DFT results

formula  system  functional  outward z-displacement of SiCl at time 126.62 fs [angstrom]  outward z-displacement of SiCl at time 170.62 fs [angstrom]  outward z-displacement of SiCl at time 234.42 fs [angstrom]
initially bare Si(100), with buckled dimers (p(2×2)), then modified (added HCl: 0.8 per nm²)  recoil ejection of SiCl from the surface, kick along the outward normal to the group SiCl as a whole, which has 3 Si-Si bonds to the surface and whose Si lies 1.94 Å below the highest atom, 1.18 nm² cell at 0 K, one trajectory after a recoil of 9.184 eV  r2SCAN molecular dynamics  3.51  4.00  4.50